Calculated properties

When K2Ni2C6O15 (space group R-3c) is calculated with r2SCAN+U, the modulus of elasticity in shear is 12 GPa and the modulus of elasticity is 32 GPa.

When Mg2ScSbN4 (space group P2/c) is calculated with r2SCAN+rVV10, the modulus of elasticity in shear is 138 GPa and the modulus of elasticity is 330 GPa.

We ran r²SCAN on Si1 Ti3 (space group #221) and found that its modulus of elasticity in shear is 60 GPa and its modulus of elasticity is 158 GPa.

When NiPb (space group P4/nmm) is calculated with r²SCAN, the modulus of elasticity in shear is 19 GPa and the modulus of elasticity is 51 GPa.